DFT results

| formula | space group | theory | E_form [eV atom⁻¹] |
|---|---|---|---|
| Sc2TcO5 (scandium technetium oxide) | P-1 | DFT (r2SCAN) | -2.91 |